First-principles data

Calculations on CoMnIO6 (space group P-31c) with r2SCAN+U yield an electron band mass of 0.76 m_e.
Calculations on CaBi2O4 (space group Fdd2) with r2SCAN yield an electron band mass of 0.58 m_e.
Calculations on Cs2Cd2AsP (space group P4mm) with r2SCAN+rVV10 yield an electron band mass of 0.27 m_e.
Calculations on LiGaCr4Se8 (space group F-43m) with r2SCAN yield an electron band mass of 0.21 m_e.
With r2SCAN+rVV10, we obtain for C3H7BaN3O3S3 (space group P21/c) an electron band mass of 4.20 m_e.
With r2SCAN+rVV10, we obtain for C17H14N2O (space group P-1) an electron band mass of 5.00 m_e.
With r2SCAN, we obtain for Li5AgS3 (space group C2/c) an electron band mass of 0.37 m_e.
Calculations on InIrO4 (space group P21/c) with HSE06 yield an electron band mass of 1.40 m_e.
With r2SCAN, we obtain for Sr2P2O7 (space group C2/m) an electron band mass of 0.52 m_e.
With r2SCAN+rVV10, we obtain for ThOBr (space group R-3m) an electron band mass of 2.60 m_e.
Calculations on PrPS (space group Pnma) with r2SCAN yield an electron band mass of 0.33 m_e.
Calculations on TlFe2AuCl8 (space group P-1) with r2SCAN+U+rVV10 yield an electron band mass of 18.00 m_e.
Calculations on AgInTeSe (space group Cc) with r2SCAN+rVV10 yield an electron band mass of 0.07 m_e.
Calculations on Cs3TlCa2Br9 (space group P-3m1) with r2SCAN+rVV10 yield an electron band mass of 3.70 m_e.
Calculations on YbOBr (space group P4/nmm) with r2SCAN+rVV10 yield an electron band mass of 7.30 m_e.
With r2SCAN, we obtain for AuAlS2 (space group P2/c) an electron band mass of 0.30 m_e.
Calculations on CsMnI2Br (space group I4cm) with r2SCAN+U+rVV10 yield an electron band mass of 0.51 m_e.
With r2SCAN+rVV10, we obtain for C10H11CrNO2 (space group P21/m) an electron band mass of 2.90 m_e.
With r2SCAN, we obtain for Na2BaSr2Sn2 (space group R-3m) an electron band mass of 0.49 m_e.
With r2SCAN+rVV10, we obtain for C11H8N2 (space group Cc) an electron band mass of 6.60 m_e.
Calculations on K3MnSc3Se8 (space group R-3m) with r2SCAN+rVV10 yield an electron band mass of 0.87 m_e.
Calculations on C7H16ClNO4 (space group P21) with r2SCAN+rVV10 yield an electron band mass of 1.70 m_e.
With r2SCAN+rVV10, we obtain for CuSeCl (space group Cmce) an electron band mass of 0.56 m_e.
With r2SCAN+rVV10, we obtain for BaSnS3 (space group Pnma) an electron band mass of 0.76 m_e.
Calculations on Cs3NaIrO6 (space group R-3c) with r2SCAN yield an electron band mass of 6.00 m_e.
With r2SCAN, we obtain for Cs2HAsO4·2H2O (space group P21/c) an electron band mass of 0.50 m_e.
Calculations on RbNp(AsO4)2 (space group R-3) with r2SCAN yield an electron band mass of 8.20 m_e.
With r2SCAN, we obtain for tetragonal scheelite BiVO4 an electron band mass of 1.40 m_e.
Calculations on K3Tm2SbTe6 (space group C2/m) with r2SCAN+rVV10 yield an electron band mass of 1.70 m_e.
Calculations on KSn4(PO4)3 (space group R3c) with r2SCAN yield an electron band mass of 1.70 m_e.
With r2SCAN+rVV10, we obtain for Li2YNpCl8 (space group P2/m) an electron band mass of 29.00 m_e.
With r2SCAN, we obtain for LaYO3 (space group Ibca) an electron band mass of 0.64 m_e.